DFT results

cyclo[CCHCH2CHCHCHCHCH] adsorbed on Al/Cu-terminated θ-CuAl2(101) by rev-vdW-DF2 → smallest bond length between C of the adsorbate and Al of the surface 2.02 angstrom, smallest bond length between C of the adsorbate and Cu of the surface 2.15 angstrom, d_max(C-C) within the adsorbate 1.54 angstrom
CH2OH adsorbed on the (100) facet of NiAl with Al as the terminating layer by rev-vdW-DF2 → smallest bond length between C of the adsorbate and Al of the surface 2.05 angstrom, smallest bond length between O of the adsorbate and Al of the surface 1.93 angstrom, C–H bond distance in the adsorbate 1.10 angstrom, C–O bond distance in the adsorbate 1.52 angstrom, O–H bond distance in the adsorbate 0.98 angstrom
CH3 on Al/Sc-terminated Al3Sc(111) with 8.6 preadsorbed Br atoms/nm², lateral cell area: 1.16 nm² by rev-vdW-DF2 → smallest bond length between C of the adsorbate and Al of the surface 2.08 angstrom, smallest bond length between C of the adsorbate and Sc of the surface 2.50 angstrom, smallest bond length between H of the adsorbate and Sc of the surface 2.28 angstrom, maximum C-H bond length within the adsorbate 1.11 angstrom